DFT results

We ran r2SCAN on Np2Pu3NbN6 (C2/m) and found that its cell volume per atom is 14.2 Å³/atom.
We ran r2SCAN on Cs4U2V2O13 (Pmmn) and found that its elastic stiffness C11 is 83.0 GPa, its elastic stiffness C12 is 26.4 GPa, its elastic stiffness C13 is 20.0 GPa, its elastic stiffness C22 is 65.4 GPa, its elastic stiffness C23 is 19.4 GPa and its elastic stiffness C33 is 41.0 GPa.
We ran r2SCAN on Ir3 Rh3 W2 (Pm, no. 6) and found that its density of states at the Fermi level with spin-orbit coupling is 0.64 per eV per atom and its cohesive energy with SOC is 6.60 eV/atom.
When K2CaCeSe4 (P2/m) is calculated with r2SCAN + spin-orbit coupling, the hole-band spin splitting is 0.00 meV, the VB spin-splitting coefficient α is 0.00 eV Å, the conduction-band spin splitting is 0.00 meV and the conduction-band spin-splitting coefficient α is 0.00 eV Å.
When BiMgPtO6 (P42nm) is calculated with r2SCAN, the calculated band gap E<sub>g</sub> is 0.00 eV.
When Ba2NdIrO6 (Fm-3m) is calculated with r2SCAN, the interband part of Im ε(ω) at a photon energy of 0.5 eV is 1.6, the interband part of Im ε(ω) at a photon energy of 0.75 eV is 0.26, the interband part of Im ε(ω) at a photon energy of 1 eV is 0.05, the interband part of Im ε(ω) at a photon energy of 1.25 eV is 0.00, the interband part of Im ε(ω) at a photon energy of 1.5 eV is 0.00 and the interband part of Im ε(ω) at a photon energy of 2 eV is 0.25.
When H2 O9 Si2 Zn4 (Cm, no. 8) is calculated with r2SCAN + spin-orbit coupling, the hole-band spin splitting is 2 meV and the conduction-band spin splitting is 0.00 meV.
When Li4FeZrO6 (C2) is calculated with r2SCAN+U, the cell volume per atom is 9.4 Å³/atom.